DFT results

AlPbNaF6 [P-31c, #163]
functional: DFT-r2SCAN
average Bader charge of Na: 0.90 e
average Bader charge of Pb: 1.67 e
average Bader charge of Al: 2.64 e
average Bader charge of F: -0.87 e

La3Rh3Zn [Cmcm]
functional: DFT-r2SCAN
average Bader charge of La: 1.29 e
average Bader charge of Rh: -1.28 e
average Bader charge of Zn: -0.04 e

KTl2LaBr6 [P21/c]
functional: r2SCAN+rVV10
average Bader charge of K: 0.84 e
average Bader charge of Tl: 0.70 e
average Bader charge of La: 2.01 e
average Bader charge of Br: -0.71 e

LaPd2In3 [P6/mmm]
functional: DFT-r2SCAN
average Bader charge of La: 1.54 e
average Bader charge of Pd: -0.81 e
average Bader charge of In: 0.02 e